Computed values

According to r2SCAN on HSE06 geometries, Ca on Ga's site next to In on Ga's site in beta-Ga2O3 [C2/m] (charge 0, spin 1/2, on the Ga site with 6 O at a mean 2.00 Å and the Ga site with 6 O at a mean 2.00 Å, about C1 symmetry, nucleus: Ga with 6 O at 1.93 to 2.06 Å, 2.06 Å from the atom with the most spin) has an e²qQ/h for ⁶⁹Ga of 13.8 MHz and an atomic spin population (Voronoi partitioning) of -0.006 electrons.
According to r2SCAN on HSE06 geometries, the Cd–Cd complex (Cd(Ga)–Cd(Ga)) in wurtzite gallium nitride [P63mc] (charge -1, spin 1/2, about Cs symmetry, nucleus: Ga with 4 N at 1.89 to 1.95 Å, 1.89 Å from the atom with the most spin, mean of 2 alike) has an e²qQ/h for ⁶⁹Ga of 8.04 MHz and an atomic spin population (Voronoi partitioning) of -0.005 electrons.